compound  symmetry  method  result
scandium copper oxide (Sc₃CuO)  Pm-3m  DFT-HSE06  polycrystalline longitudinal elastic wave velocity vl 7.058 km/s; S-wave velocity of the polycrystalline material 4.317 km/s; Debye temperature from elastic constants 559.5 K
BAl₄Sb₃As₂  R3m  DFT-PBEsol  density of electronic states g(E) within roughly 0.2 eV on either side of the Fermi level 0.067 states/eV per atom